r2SCAN+rVV10 run on Cc Cu2GeS3(010) on I-42d CuGaS2(110) finished: work of separation per unit area = 1.36 J m-2, minimum interfacial distance = 2.26 Å, interface dipole potential step ΔV = 0.307 eV
r2SCAN+rVV10 run on cubic TiRe (110) deposited on cubic Mo (110) finished: work of separation per unit area = 6.97 J m-2, minimum interfacial distance = 2.63 Å, contact potential difference Φ(TiRe) − Φ(Mo) = 0.111 eV
r2SCAN+rVV10 run on cubic GaSb (110) deposited on cubic Mg3NF3 (100) finished: work of separation per unit area = 0.444 J m-2, minimum interfacial distance = 2.08 Å, interface dipole potential step ΔV = 1.14 eV
r2SCAN+rVV10 run on hexagonal NbN (10-10) deposited on cubic In2O3 (110) (remark: this method failed a lab check: work of separation) finished: work of separation per unit area = 1.28 J m-2